Computed values

Within PET-OMat-S (machine-learned potential), Nb_{Mo}× (site 2 of 4) in NbMo15 (Pm-3m) (32-atom supercell, Mo-rich conditions) is found to have a defect formation energy of 0.01 eV.